Calculated properties

With LDA, we obtain for GaPt2Sc [P4/mmm] a DOS near E_F (about ±0.2 eV) of 0.355 states/eV per atom.
With PET-OMat-S (machine-learned potential), we obtain for Mo2IrCo5 [Amm2] a mean atomic volume of 12.1 Å³/atom.
Calculations on Au6CdPt [I4/mmm] with MS0 yield an E_f of -0.06 eV/atom.
With GGA-PBEsol, we obtain for Co5Te8 [C2/m] (remark: doubtful) a max. atomic spin moment m_s of 0.687 μB.